Simulation summary

- tetragonal GaRu2W(110) slab (space group P4/mmm), 6.3 Å film: HSE06 D(E) averaged from about 0.2 eV below to about 0.2 eV above EF 0.621 states/eV per atom
- CrIr3 (space group Pm-3m), Au substituting for Ir, 1 in 24: r2SCAN (remark: doubtful) net spin magnetic moment per cell 12.13 μ_B
- orthorhombic GeTi5 (space group Cmmm): HSE06 D(E) averaged from about 0.2 eV below to about 0.2 eV above EF 0.553 states/eV per atom
- Al2BP2As (space group I-4m2), (100) surface, 3.6 Å film: PBEsol IP 5.03 eV
- orthorhombic I3K2Rb(010) slab (space group Immm), 10.7 Å film: PBEsol computed band gap 3.95 eV
- triclinic Mg4O8TiZr (space group P-1): rigid-ion Morse (force field) V/N 12.5 A^3/atom
- Hf2Au8Zn (space group Immm), (010) surface, 9.8 Å film: HSE06 work function 4.74 eV
- hexagonal AcAt3(0001) slab (space group P63/m), 4.9 Å film: sX-LDA (remark: doubtful: it includes the strain energy of another functional's geometry) surface energy γ 0.19 J/m2
- orthorhombic NY3Zn (space group Cmcm): r2SCAN V/N 21.5 A^3/atom
- tetragonal Au9Mg2Mn (space group P4/mmm), neutral gold vacancy (V_Au) (site 2 of 4), 24-atom cell, from the pure elements: r2SCAN E_f 0.61 eV
- rhombohedral CaF6Ni (space group R-3): HSE06 computed largest gap near EF 4.564 eV, computed HOMO-LUMO gap 4.564 eV
- tetragonal Al2AsInP2(100) slab (space group I-4m2), 4.0 Å film: HSE06 computed band gap 2.70 eV